Q: What does ωB97X-D3(BJ) give for the reactant complex of the gas-phase abstraction Rh(MeCp)(chd) + CH3 → Rh(cyclo[C(CH2)CHCHCHCH])(chd) + CH4 (doublet; chd: 1,3-cyclohexadiene)?
A: The length of the C–H bond that is cleaved in the reaction is 1.10 Å, the C-H MBO (bond broken on reaction) is 0.95, the d(C–H) for the bond formed by the reaction is 2.93 Å and the C-H Mayer bond order (bond formed by the reaction) is 0.00.

Q: What does r2SCAN give for brittle cleavage on a (111) plane containing an interstitial fluorine layer in Rh [Fm-3m] (F areal density 4.0 nm⁻², i.e. 1 per 4 in-plane primitive cells, uncharged cell, interlayer spacing 2.19 Å at the cut) (remark: r2SCAN probably overstates the clean faces' magnetism)?
A: The tensile stress across the cleavage plane when rigidly opened by 2.2 Å is 2.07 GPa.